Task: estimate the r2SCAN+rVV10 result for tetragonal CaSc2In4 (space group I4/mmm, No. 139).
Answer: volume per atom 24 Å³ per atom

Task: estimate the HISS result for orthorhombic Ru2Ni3Al3Si2 (space group Amm2, No. 38) (+3% biaxial strain parallel to (001), zero out-of-plane strain).
Answer: calculated band gap 0.0 eV